| Formula | Space group | Case | Functional | Result |
|---|---|---|---|---|
| Ge$_9$Sn$_2$Si | Cm, No. 8 | - | GFN1-xTB (tight binding) | shear modulus (Hill average) 30.46 GPa; Young's modulus (Hill average) 79.64 GPa; highest zone-centre vibration of the computed cell 347.9 cm⁻¹; energy of mixing from Ge3Si and Ge3Sn in the Cm structure -11.85 meV/atom; Poisson's ratio (Hill average) 0.307; Vickers hardness (empirical estimate) 4.600 GPa |
| TiSTe | P3m1, No. 156 | - | r2SCAN+D3(BJ) | density of states within about 0.2 eV of the Fermi level 0.308 states/eV per atom; mean Fermi velocity 2.820 10⁵ m/s |
| AgW$_2$(010) slab | Fmmm, No. 69 | film 8.9 angstroms in thickness | DFT-PBE | work function 4.56 eV |
| HfZrS3Se | P3m1 | neutral S vacancy (site 2 of 3), 24-atom cell, from the pure elements | PBE+D3(BJ) | formation energy 4.34 eV |